RuMnSi2 (#51); r²SCAN; mean interband ε2 from 800 to 2500 nm: 20
Ta2ZnC (P63/mmc); r²SCAN; mean interband ε2 from 800 to 2500 nm: 37
CuTaGe2 (#129); r²SCAN; mean interband ε2 from 800 to 2500 nm: 30
Pd5Te (C2/m); r²SCAN; mean interband ε2 from 800 to 2500 nm: 37
TiAuSi (Pnma); r²SCAN; mean interband ε2 from 800 to 2500 nm: 26
SrLa4P5 (Immm); r2SCAN+rVV10; mean interband ε2 from 800 to 2500 nm: 6.4
ordered NiGe0.25Si0.75 (#11); r²SCAN; mean interband ε2 from 800 to 2500 nm: 15
GaAu2CaGe (#129); r²SCAN; mean interband ε2 from 800 to 2500 nm: 28